Computed values

r2SCAN run on V4SiSe4S4 (F-43m, #216) finished: energy above the convex hull = 25 meV/atom, energy of cohesion = 4.48 eV per atom, density = 4.39 g/cc
r2SCAN + SOC run on Ca2InAlS5 (Cmc21, #36), free carriers (electrons) finished: thermopower at 900 K for a doping level of 1e+18 cm⁻³ = -693 μV/K, thermopower at 900 K for a doping level of 1e+19 cm⁻³ = -494 μV/K, thermopower at 900 K for a doping level of 1e+20 cm⁻³ = -298 μV/K, thermopower at 900 K for a doping level of 1e+21 cm⁻³ = -118 μV/K
r2SCAN + SOC run on Na2ZrSe3 (C2/m, #12) finished: S (undoped, 900 K) = 194 μV/K
r2SCAN run on SrSc2F8 (C2/m, #12) finished: root-mean-square displacement of Sr along one axis at 298 K = 0.092 Å, root-mean-square displacement of Sc along one axis at 298 K = 0.072 Å, root-mean-square displacement of F along one axis at 298 K = 0.098 Å